First-principles data

Task: estimate the r²SCAN result for monoclinic SrBiAlO4 (Cm).
Answer: electronic permittivity 4.79, lowest optical vibration at Γ 76 cm⁻¹, highest vibration at Γ, with the longitudinal shift 700 cm⁻¹ and mean frequency of the polar vibrations 110 cm⁻¹

Q: What does r²SCAN give for orthorhombic LiSCN (Pmn21)?
A: The electronic permittivity is 3.24, the lowest optical vibration at Γ is 52 cm⁻¹, the highest vibration at Γ, with the longitudinal shift is 2092 cm⁻¹ and the mean frequency of the polar vibrations is 217 cm⁻¹.

Task: estimate the r²SCAN result for tetragonal BeP2O6 (I41/a).
Answer: electronic permittivity 2.15

Q: What does r²SCAN give for orthorhombic BaCaF4 (Cmc21)?
A: The electronic permittivity is 2.18, the lowest optical vibration at Γ is 68 cm⁻¹, the highest vibration at Γ, with the longitudinal shift is 511 cm⁻¹ and the mean frequency of the polar vibrations is 105 cm⁻¹.

Q: What does r²SCAN give for orthorhombic Pb(HCO2)2 (P21212)?
A: The electronic permittivity is 3.03, the lowest optical vibration at Γ is 36 cm⁻¹ and the highest vibration at Γ, with the longitudinal shift is 2991 cm⁻¹.

Q: What does r²SCAN give for monoclinic NaTaOCl4 (C2)?
A: The electronic permittivity is 3.57.

Task: estimate the r²SCAN result for LiBr2 (I4/mmm).
Answer: electronic permittivity 3.25

Task: estimate the r²SCAN result for hexagonal K2HfTe3 (P63/mcm).
Answer: electronic permittivity 8.43

Q: What does r²SCAN give for monoclinic SnICl (P21/m)?
A: The electronic permittivity is 5.90.

Q: What does HSE06 give for trigonal CaNb2O6 (P-3)?
A: The electronic permittivity is 3.87, the lowest optical vibration at Γ is 131 cm⁻¹, the highest vibration at Γ, with the longitudinal shift is 821 cm⁻¹, the static birefringence is 2.17 and the lowest polar vibration is 178 cm⁻¹.

Q: What does r²SCAN give for monoclinic Sr3As2O2Te4 (C2)?
A: The electronic permittivity is 9.71.

Task: estimate the r²SCAN result for orthorhombic CaPbO3 (Pnma).
Answer: electronic permittivity 5.42, lowest optical vibration at Γ -14 cm⁻¹ and highest vibration at Γ, with the longitudinal shift 622 cm⁻¹

Q: What does r²SCAN give for tetragonal LaCuOS (P4/nmm)?
A: The electronic permittivity is 6.70.

Task: estimate the r²SCAN result for powellite (CaMoO4).
Answer: electronic permittivity 3.75, lowest optical vibration at Γ 113 cm⁻¹ and highest vibration at Γ, with the longitudinal shift 916 cm⁻¹

Q: What does r²SCAN give for orthorhombic Bi2SiO5 (Cmc21)?
A: The electronic permittivity is 4.55, the lowest optical vibration at Γ is 56 cm⁻¹ and the highest vibration at Γ, with the longitudinal shift is 1075 cm⁻¹.

Task: estimate the r²SCAN result for Ba2CdAs2 (Cmc21).
Answer: electronic permittivity 9.45

Q: What does HSE06 give for Mg7H12F2 (C2/m)?
A: The electronic permittivity is 3.20, the lowest optical vibration at Γ is 79 cm⁻¹ and the highest vibration at Γ, with the longitudinal shift is 1502 cm⁻¹.

Q: What does HSE06 give for rhombohedral NaScTi2O6 (R3)?
A: The electronic permittivity is 4.62, the lowest optical vibration at Γ is 172 cm⁻¹ and the highest vibration at Γ, with the longitudinal shift is 836 cm⁻¹.

Task: estimate the r²SCAN result for LiY2AgO4 (C2).
Answer: electronic permittivity 4.27, lowest optical vibration at Γ -14 cm⁻¹ and highest vibration at Γ, with the longitudinal shift 580 cm⁻¹

Task: estimate the r²SCAN result for c-Na3PSe4.
Answer: electronic permittivity 4.82

Task: estimate the r²SCAN result for monoclinic PdPtSn2Se2 (P21).
Answer: electronic permittivity 23.84

Task: estimate the r²SCAN result for triclinic Zr2O3(CNO)2 (P-1).
Answer: electronic permittivity 3.44

Q: What does PBE give for monoclinic Ta2B2O7(C2O4) (Cm)?
A: The electronic permittivity is 2.74, the lowest optical vibration at Γ is 32 cm⁻¹, the highest vibration at Γ, with the longitudinal shift is 1734 cm⁻¹, the total width of the hyperbolic ranges is 798 cm⁻¹ and the lowest polar vibration is 32 cm⁻¹.

Q: What does r²SCAN give for Rb6W2MoO12 (Fddd)?
A: The electronic permittivity is 2.43, the lowest optical vibration at Γ is 7 cm⁻¹ and the highest vibration at Γ, with the longitudinal shift is 937 cm⁻¹.

Q: What does r²SCAN give for demicheleite-(Cl) (BiSCl)?
A: The electronic permittivity is 8.08.

Q: What does r²SCAN give for KNaAl2O4 (I-4)?
A: The electronic permittivity is 2.56, the lowest optical vibration is 107 cm⁻¹, the highest vibration at Γ, with the longitudinal shift is 924 cm⁻¹ and the polar coupling factor 1/ε∞ − 1/ε0 is 0.275.

Task: estimate the r²SCAN result for LiAsF6 (R-3).
Answer: electronic permittivity 1.99, lowest optical vibration at Γ 106 cm⁻¹ and highest vibration at Γ, with the longitudinal shift 753 cm⁻¹

Task: estimate the r²SCAN result for trigonal CaLa4Ti4O15 (P-3c1).
Answer: electronic permittivity 5.51, lowest optical vibration at Γ 38 cm⁻¹, highest vibration at Γ, with the longitudinal shift 780 cm⁻¹ and mean frequency of the polar vibrations 98 cm⁻¹

Q: What does HSE06 give for triclinic Na2TiWO6 (P-1)?
A: The electronic permittivity is 3.54, the lowest optical vibration at Γ is 72 cm⁻¹ and the highest vibration at Γ, with the longitudinal shift is 900 cm⁻¹.

Task: estimate the r²SCAN result for Cs3NbO4 (I-42m).
Answer: electronic permittivity 2.82, lowest optical vibration at Γ -39 cm⁻¹ and highest vibration at Γ, with the longitudinal shift 806 cm⁻¹

Q: What does r²SCAN give for zinc-blende BN?
A: The electronic permittivity is 4.45, the lowest optical vibration at Γ is 1044 cm⁻¹, the highest vibration at Γ, with the longitudinal shift is 1302 cm⁻¹ and the mean frequency of the polar vibrations is 1044 cm⁻¹.
Experiment gives it an electronic permittivity of 4.5 (cubic, 300 K).

Q: What does r²SCAN give for rhombohedral RbLiSn2Te3 (R3m)?
A: The electronic permittivity is 12.17.